Calculated properties

According to r2SCAN, BGaP₂ (No. 26) has an electron band mass of 0.31 m₀.
According to vdW-DF-C09, LiSr2CuAs2 (P-6m2) has an electron band mass of 0.07 m₀.
According to PBEsol, LiCd₂InSe₄ (lithium cadmium indium selenide) (No. 121) has an electron band mass of 0.13 m₀.
According to rev-vdW-DF2, ordered Al₀.₅Ga₀.₅Te₀.₂₅Se₀.₅S₀.₂₅ (No. 6) (remark: doubtful) has an electron band mass of 0.38 m₀.
According to HSE06, Cu₂FeS₄Si (No. 121) (remark: not the ground state) has an electron band mass of 1.10 m₀.
At the r2SCAN level, Na2Pb2S3 (C2/m) shows an electron band mass of 0.48 m₀.
At the PBEsol level, Pb5SnTe6 (P-3m1) (remark: doubtful) shows an electron band mass of 0.12 m₀.
At the PBEsol level, F₆RhSb (No. 148) shows an electron band mass of 0.84 m₀.
According to r2SCAN, InAl4PAs4 (Cm) (remark: doubtful) has an electron band mass of 0.34 m₀.
According to N12, VSi2I6 (C2/m) has an electron band mass of 0.41 m₀.
According to HLE17, ordered Mg₀.₆Hg₀.₄Se (No. 119) has an electron band mass of 0.20 m₀.
At the HSE06 level, Y₃TaS₇ (yttrium tantalum sulfide) (No. 63) (remark: doubtful) shows an electron band mass of 0.45 m₀.
At the r2SCAN level, GaAl4N2P3 (I-4m2) (remark: doubtful: the gap is so narrow that the bands may be inverted) shows an electron band mass of 0.15 m₀.
According to rSCAN, SnHg₃S₄ (tin mercury sulfide) (No. 215) has an electron band mass of 0.30 m₀.
At the LDA level, HNa₃O₄Se (No. 215) shows an electron band mass of 0.89 m₀.
According to mTASK, B₂BaBi₂O₇ (No. 155) has an electron band mass of 0.62 m₀.